First-principles data

Au5Ag3 (space group Cmmm), (221) slab by r²SCAN → surface energy 0.91 J m⁻²
orthorhombic VCrO4, (010) slab by r²SCAN → surface energy 1.09 J m⁻²
OsKF6 (space group R-3), (10-10) slab by r²SCAN → surface energy 0.15 J m⁻²
SnAuBa (space group Imm2), (121) slab by r²SCAN+rVV10 (remark: perhaps lowered by a distortion) → surface energy 0.72 J m⁻²
Zr5N2 (space group C2/c), (331) slab by r²SCAN → surface energy 2.08 J m⁻²
SnCd6O8 (space group Fm-3m), (100) slab by r²SCAN → surface energy 0.81 J m⁻²
SrAu2Al2 (space group P4/nmm), (104) surface by r²SCAN → surface energy 0.98 J m⁻²
CrLiCsO4 (space group F-43m), (100) slab, without spin polarization by r²SCAN → surface energy 0.38 J m⁻²
SnZnCu2Te2Se2 (space group P1), (02-1) slab by r²SCAN (remark: may be polar) → surface energy 0.42 J m⁻²
FeBi2NaO6 (space group R3), (0001) slab by r²SCAN+U (remark: may be polar) → surface energy 0.70 J m⁻²
AuGeTe (space group Pmn21), (010) slab by r²SCAN+D4 → surface energy 0.16 J m⁻²
Rh6SrSi4 (space group P-6m2), (10-11) slab by r²SCAN → surface energy 1.86 J m⁻²
GaSc3S (space group Pnma), (201) slab by r²SCAN → surface energy 1.36 J m⁻²
TiMnMgS4 (space group Imma), (001) slab by r²SCAN → surface energy 0.49 J m⁻²
half-Heusler PtYSb, (100) slab by r²SCAN → surface energy 1.20 J m⁻²
Zn2Ti Laves phase, (20-21) slab by r²SCAN → surface energy 1.75 J m⁻²
LaCu2In2 (space group C2/m), (40-1) surface by r²SCAN+rVV10 → surface energy 1.03 J m⁻²
beta-Y2Si2O7 (space group C2/m), (111) slab by r²SCAN → surface energy 1.34 J m⁻²
marcasite LiO2 (space group Pnnm), (101) slab by r²SCAN → surface energy 0.26 J m⁻²
GaFe4Mn (space group P3m1), (10-13) slab by r²SCAN → surface energy 2.09 J m⁻²
Zr5Ge4 (space group P41212), (201) surface by r²SCAN → surface energy 1.81 J m⁻²
B20 RuGe (space group P213), (221) surface by PBEsol (remark: may be polar) → surface energy 2.05 J m⁻²
CaPd2Si (space group Pnma), (110) surface by r²SCAN → surface energy 1.21 J m⁻²
CrCaRaF7 (space group P21/c), (11-1) slab, without spin polarization by r²SCAN+U → surface energy 0.53 J m⁻²